Calculated properties

We ran r2SCAN on a boron–sodium defect pair (B_{Si}–Naᵢ) in alpha-quartz silicon(IV) oxide (charge +1, C1 symmetry, local vibrational mode: the highest of 4) (remark: its lab check passed, but had no case like this) and found that its change in harmonic wavenumber when the defect's boron-11 atom is replaced by boron-10 is 41.7 cm-1. We ran r2SCAN on a carbon–oxygen defect pair (C_{Al}–Oᵢ) in α-aluminum(III) oxide (charge +2, C1 symmetry, local vibrational mode: the highest of 5) (remark: its lab check passed, but had no case like this) and found that its harmonic isotope shift ν(¹³C) − ν(¹²C) for substitution of the defect C atom is -32.2 cm-1, its ν_harm(¹⁸O) − ν_harm(¹⁶O) for isotopic substitution of the defect O is -1.2 cm-1 and its ¹⁶O → ¹⁸O isotope shift of the harmonic frequency for an O atom 1.37 Å from the defect C atom is -7.4 cm-1. When a nitrogen interstitial (Nᵢ) in 4H-carborundum (4H polytype, charge +1, C1 but nearly Cs symmetry, local vibrational mode: the 2nd highest of 3, mostly of atoms other than the defect's N) is calculated with r2SCAN (remark: may lie within the host's longitudinal optical band), the Δν_harm (¹²C→¹³C, one C at 1.32 Å from defect N) is -27.1 cm-1. We ran r2SCAN on a nitrogen interstitial (Nᵢ) in monoclinic indium gallium zinc oxide (P2/m) (Ga and Zn ordered in rows, charge +3, C1 symmetry, local vibrational mode: the 3rd highest of 3 found about its light atoms) (remark: its lab check passed, but had no case like this; further local modes may be missing) and found that its harmonic ¹⁴N → ¹⁵N isotope shift for the defect N atom is -4.0 cm-1. When a phosphorus–phosphorus defect pair (P_{Si}–P_{Si}) in beta-trisilicon tetranitride (P6₃/m) (charge 0, Cs symmetry, local vibrational mode: the highest of 4, mainly a stretch of N-P) is calculated with r2SCAN, the isotopic shift in harmonic frequency on replacing ¹⁴N with ¹⁵N at a site 1.54 Å from the defect's P is -31.1 cm-1. When a hydrogen–hydrogen defect pair (Hᵢ–Hᵢ) in orthorhombic hafnium(IV) oxide (Pca2₁) (charge 0, C1 symmetry, local vibrational mode: the 2nd highest of 4, a rattling of H2 mixed with its rotation, which is far from harmonic) is calculated with r2SCAN, the Δω_harm (H → D at both defect H atoms) is -341.7 cm-1 and the harmonic isotopic frequency ratio ω_H/ωD (D substituted at both H sites of the defect) is 1.388. We ran r2SCAN on a carbon–hydrogen defect pair (Cᵢ–Hᵢ) in diamond cubic elemental silicon (charge -1, C1 symmetry, local vibrational mode: the 3rd highest of 6, a bend or wag of H across its bond to C) and found that its harmonic isotope shift ν(¹³C) − ν(¹²C) for substitution of the defect C atom is -2.0 cm-1. We ran r2SCAN on interstitial H in HfZrO4 (Pc) (polar orthorhombic phase, Hf and Zr in alternate (001) planes, charge -1, C1 symmetry, local vibrational mode: the highest of 3) and found that its H→D isotope shift of the defect's harmonic vibrational frequency is -446.7 cm-1 and its H/D wavenumber ratio in the harmonic approximation on deuteration of the defect is 1.400.